When a cubic LiCaCoH6(110) slab (F-43m, No. 216) (d_slab = 4.7 Å) is calculated with vdW-DF-C09, the surface energy γ is 0.80 J/m^2.